Simulation summary

trigonal Ga2TeSe (P-3m1, no. 164), 2D sheet, 2 layers by PBE+D3(BJ) (remark: doubtful) -> direction-averaged hole mass m_h (harmonic mean) 1.551 m0
monoclinic BiSbTe4 (010) surface (C2/m, no. 12), 9.2 Å film by DFT-PBEsol -> ionization energy 4.14 eV